{"formula": "hydroxylated bixbyite In2O3(111) surface with 3.4 bridging OH groups per nm²", "case": "In atom (in C2H6In; bonded to 2 C, and to 2 O of the surface) of the adsorbed product of the step O-H* + InMe3 → O-InMe2* + CH4, at a coverage of 0.56/nm²", "xc": "r2SCAN on r2SCAN+rVV10 geometries", "remark": "the product may have lower forms", "Bader effective charge of indium in the ground state [e]": 1.40, "Bader charge on core-ionised In, counting the hole's positive charge [e]": 1.80, "Bader electrons gained by the adsorbate upon core-hole creation (overestimates the charge transfer)": 0.24}